Calculated properties

PBE gives LaAlSi (I4$_1$md) a softest optical mode frequency at q = 0 (negative if unstable) of 106.7 cm^-1.
MACE-MPA-0 (machine-learned potential) predicts that Au$_3$Ag$_2$Cu$_2$Al$_2$ (P3m1) has a softest optical mode frequency at q = 0 (negative if unstable) of 32.13 cm^-1.
SevenNet-0 (machine-learned potential) predicts that Ba$_3$Sn$_3$SiGe$_2$ (R32) has a softest optical mode frequency at q = 0 (negative if unstable) of -45.24 cm^-1.
PBE predicts that GeSi$_2$ (P$\bar{3}$m1) has a softest optical mode frequency at q = 0 (negative if unstable) of 72.47 cm^-1.
PBE gives Li2InAl (Fm-3m) (on the lattice of Li2AgAl) a softest optical mode frequency at q = 0 (negative if unstable) of 169.7 cm^-1.
PBE predicts that Cs$_2$FI (R$\bar{3}$m) (at 1.5 gigapascals) has a softest optical mode frequency at q = 0 (negative if unstable) of 48.96 cm^-1 and a direction-averaged optical dielectric constant of 2.868.
PBE predicts that a two-dimensional (2D) nanosheet of zirconium disulfide (cell parameters taken from SnS$_2$) has a softest optical mode frequency at q = 0 (negative if unstable) of 145.5 cm^-1.
PBEsol gives RePt2Ni (P4/mmm) a softest optical mode frequency at q = 0 (negative if unstable) of 96.89 cm^-1.
PET-OMAD-S (machine-learned potential) gives ZrTa$_2$TiSi$_4$ (Pmm2) (remark: doubtful: it relaxed to a cell whose proportions differ from the given one's by over 8%) a softest optical mode frequency at q = 0 (negative if unstable) of 61.68 cm^-1.
MACE-MPA-0 (machine-learned potential) gives Pb$_2$Bi$_2$O$_5$ (P2$_1$/c) a softest optical mode frequency at q = 0 (negative if unstable) of -82.99 cm^-1.
SevenNet-l3i5+D3(BJ) (machine-learned potential) predicts that yttrium tantalate (P$\bar{4}$m2) has a softest optical mode frequency at q = 0 (negative if unstable) of -150.0 cm^-1.
vdW-DF-C09 predicts that Li$_2$TaSbO$_6$ (R$\bar{3}$) has a softest optical mode frequency at q = 0 (negative if unstable) of 64.13 cm^-1.
PET-OMat-S (machine-learned potential) gives Ti3SeS2 (P-6m2) a softest optical mode frequency at q = 0 (negative if unstable) of 150.2 cm^-1.
PBEsol predicts that YAlN$_2$ (P4/mmm) (cell parameters taken from ScAlN$_2$) has a softest optical mode frequency at q = 0 (negative if unstable) of -389.4 cm^-1.
PBE gives wurtzite ZnO (P63mc) a softest optical mode frequency at q = 0 (negative if unstable) of 88.36 cm^-1.
PET-MAD-S 1.6 (machine-learned potential) predicts that CsCl-type BeNi (-1.6% (001) biaxial strain) has a softest optical mode frequency at q = 0 (negative if unstable) of 502.0 cm^-1.
WC gives CdZnSe$_2$ (P3m1) ((0001)-plane biaxial strain: +1%, cell clamped out of plane) a softest optical mode frequency at q = 0 (negative if unstable) of 41.14 cm^-1.
r²SCAN gives Al$_3$In (Pm$\bar{3}$m) a softest optical mode frequency at q = 0 (negative if unstable) of 92.73 cm^-1.
MACE-MPA-0 (machine-learned potential) gives TiTa2 (Fd-3m) a softest optical mode frequency at q = 0 (negative if unstable) of 40.69 cm^-1.
PET-MAD-S 1.6 (machine-learned potential) gives GaAlNP (Pmm2) a softest optical mode frequency at q = 0 (negative if unstable) of 162.2 cm^-1.
PBE gives Mg2SiGeO6 (R3) a softest optical mode frequency at q = 0 (negative if unstable) of 208.0 cm^-1, a direction-averaged optical dielectric constant of 3.584, an isotropically averaged refractive index n(λ → ∞) of 1.893 and a birefringence (n$_e$ − n$_o$) of 0.031.
GFN1-xTB (tight binding) predicts that PbSi$_7$C$_8$ (P3m1) (at 20 gigapascals) has a softest optical mode frequency at q = 0 (negative if unstable) of 56.80 cm^-1.
PBEsol gives In$_2$AlN$_3$ (P$\bar{3}$m1) a softest optical mode frequency at q = 0 (negative if unstable) of 113.7 cm^-1.
SevenNet-l3i5 (machine-learned potential) gives GeSi$_3$O$_8$ (C2) (at 8 gigapascals) a softest optical mode frequency at q = 0 (negative if unstable) of 83.58 cm^-1.